| Compound | Symmetry | Case | Functional | Remark | Result |
|---|---|---|---|---|---|
| monoclinic HfO2 | P21/c | Ca on Hf's site next to Si on Hf's site, charge -2, C1 symmetry, atom: the defect's Si, with 4 O as neighbours | r²SCAN | the structure may be metastable in r2SCAN | on-site force constant along the stiffest axis (all other atoms fixed) 41.8 eV/Å²; on-site IFC (intermediate axis, other atoms fixed) 37.3 eV/Å²; smallest eigenvalue of the on-site force-constant matrix with all other atoms held fixed 30.6 eV/Å² |
| 4H-SiC | P63mc | Si on C's site next to interstitial H, 4H polytype, charge +1, Cs symmetry, atom: the defect's H, with 3 Si as neighbours | r²SCAN | - | on-site force constant along the stiffest axis (all other atoms fixed) 17.1 eV/Å²; on-site IFC (intermediate axis, other atoms fixed) 3.48 eV/Å²; smallest eigenvalue of the on-site force-constant matrix with all other atoms held fixed 1.60 eV/Å²; ΔZPE (H − D, harmonic approximation) 67 meV |